DFT results

We ran r2SCAN meta-GGA on VSrAsO6 in P-31c and found that its average Bader charge of Sr is 1.72 e, its average Bader charge of V is 2.38 e, its average Bader charge of As is 2.88 e and its average Bader charge of O is -1.16 e.
We ran r2SCAN meta-GGA on GaV12As3 in Pmmm and found that its average Bader charge of V is 0.47 e, its average Bader charge of Ga is -1.13 e and its average Bader charge of As is -1.49 e.